Computed values

Hf$_5$FeSb$_2$ (C2/c, #15), Mo incorporated on the Fe sublattice, substitution level 1/4 by DFT (LDA) => DOS within ~0.4 eV of E$_F$ 0.948 states/eV per atom
SrCa$_2$Cu$_9$ (C2/m, #12), Fe incorporated on the Cu sublattice (site 2 of 3), substitution level 1/27 by WC => DOS within ~0.4 eV of E$_F$ 0.495 states/eV per atom, spin polarisation in the vicinity of the Fermi level -13.34 %, net magnetic moment of the simulation cell (spin only) 2.448 μB, highest spin magnetic moment among all atomic sites 2.484 μB
A15 V$_3$Au (Pm$\bar{3}$n, #223) by DFT-PBEsol => DOS within ~0.4 eV of E$_F$ 1.396 states/eV per atom
Mg$_3$Y$_3$IrPt$_2$ (P31m, #157), neutral N interstitial, supercell of 27 atoms by r²SCAN+rVV10 => DOS within ~0.4 eV of E$_F$ 0.535 states/eV per atom
ZrCoCu$_2$ (I4/mmm, #139), neutral Co-on-Cu antisite, supercell of 36 atoms by BEEF-vdW => DOS within ~0.4 eV of E$_F$ 0.387 states/eV per atom
Ti$_2$Pt$_3$Zn$_2$ (R$\bar{3}$m, #166) by DFT-r2SCAN => DOS within ~0.4 eV of E$_F$ 0.507 states/eV per atom
Co$_2$AgAl$_3$ (P4/mmm, #123), neutral Al vacancy (8-fold site), supercell of 24 atoms by DFT (LDA) => DOS within ~0.4 eV of E$_F$ 0.432 states/eV per atom
CoGe (R$\bar{3}$m, #166) by mBEEF => DOS within ~0.4 eV of E$_F$ 0.281 states/eV per atom, spin polarisation in the vicinity of the Fermi level 18.42 %, highest spin magnetic moment among all atomic sites 0.965 μB